Computed values

According to HSE06 on r2SCAN geometries, an O atom (bonded to 3 In; 3.46 Å from the defect) at interstitial H (charge +1; as a hydroxyl; nearest metals Zn at 2.2 Å, Zn at 2.4 Å, In at 2.5 Å, Ga at 2.7 Å and Ga at 2.8 Å) in am-InGaZnO4 (remark: such values missed their lab check; a learned potential made the glass) has a quadrupole coupling C_Q of ¹⁷O of 5.88 MHz. At the HSE06 on r2SCAN geometries level, an O atom (bonded to 2 In and 2 Zn; 3.50 Å from the defect) at an O vacancy holding two H (charge +2; as one H on metal and a hydroxyl; the missing O was bonded to 2 In and 2 Zn; nearest metals Zn at 2.0 Å, In at 2.1 Å, In at 2.6 Å, Zn at 3.0 Å and Zn at 3.0 Å) in amorphous In-Zn oxide (In:Zn = 1:2) (remark: such values missed their lab check; a learned potential made the glass) shows a quadrupole coupling C_Q of ¹⁷O of 6.53 MHz.